DFT results

According to r2SCAN+rVV10, the (023) face of Zr4GaC2 (#63) has an E_vac − EF of 3.6 eV.

At the r2SCAN meta-GGA level, the (11-23) face of Hf6N (#163) shows an E_vac − EF of 3.6 eV.

According to r2SCAN meta-GGA, the (102) face of BiMoO4 (#63) has an E_vac − EF of 4.7 eV.

According to r2SCAN meta-GGA, the (113) surface of TiPd5Si (P4/mmm) has an E_vac − EF of 4.9 eV.

At the r2SCAN+rVV10 level, the (201) surface of Sc2Au2Tl (P4/mbm) shows an E_vac − EF of 3.8 eV.

At the r2SCAN meta-GGA level, the (112) face of Sr2FeIrO6 (#2) shows an E_vac − EF of 5.0 eV.

According to r2SCAN meta-GGA, the (150) face of SrCaInN (#63) has an E_vac − EF of 2.8 eV.

At the r2SCAN meta-GGA level, the (105) surface of NbNi4 (Imma) (no spin) shows an E_vac − EF of 4.9 eV.

According to r2SCAN meta-GGA, the (100) face of Nb3Ge2 (#127) has an E_vac − EF of 3.9 eV.

At the r2SCAN+rVV10 level, the (100) face of SrAg2Bi2 (#129) shows an E_vac − EF of 4.0 eV.

According to DFT (PBEsol), the (110) face of Ruddlesden-Popper Sr2MoO4 has an E_vac − EF of 2.8 eV.

According to DFT (PBEsol), the (201) surface of Mg3In2Ge3 (Pnma) has an E_vac − EF of 4.2 eV.

According to r2SCAN+rVV10, the (310) face of LiHf4N5 (#87) has an E_vac − EF of 2.2 eV.